With DFT (LDA), we obtain for cubic VIrGe [#216] (remark: doubtful: the gap is so narrow that the bands may be inverted) a direction-averaged hole mass m_h (harmonic mean) of 0.863 mₑ. Calculations on tetragonal BaSrCa₂Sb₂O [#107] (biaxial ε_∥ = -2.4%, (001) plane) with SevenNet-0 (machine-learned potential) (remark: without LO-TO splitting) yield a maximum zone-center phonon frequency (no LO-TO splitting) of 243 cm⁻¹.